| compound | symmetry | functional | largest lasting moment of a d shell in the paramagnet [μB] | largest instantaneous moment of a d shell [μB] | mass enhancement of the quasiparticles |
|---|---|---|---|---|---|
| MnAlSi | P4/nmm | PBEsol+DMFT | 1.430 | 2.268 | 3.147 |